First-principles data

formula & symmetry & method & remark & mixing enthalpy with respect to C2/m CdSr4O5 and C2/m CdCa4O5 [meV atom⁻¹] \\
\hline
CdSr3CaO5 & Cm, No. 8 & PBEsol+D3 & doubtful: it includes the strain energy of another functional's geometry & 14.52 \\